| Crystal | Symmetry | Method | Energy of mixing from Bi2Te2Se and Bi2S2Se in the P2/m structure [meV/atom] |
|---|---|---|---|
| ordered Bi₂Te₀.₅S₁.₅Se | P2/m | optB88-vdW | 49.22 |